r2SCAN+U run on CrCsF₆Ni [Imma] finished: cell volume per atom = 15.2 Å^3/atom
r²SCAN run on Fe₄P₂Sc [P4₂/mnm], nonmagnetic calculation finished: cell volume per atom = 11.7 Å^3/atom
r²SCAN run on perovskite CaZrS3 [Pnma] finished: cell volume per atom = 22.3 Å^3/atom
r2SCAN+rVV10 run on GdI3 [R-3] finished: cell volume per atom = 43.0 Å^3/atom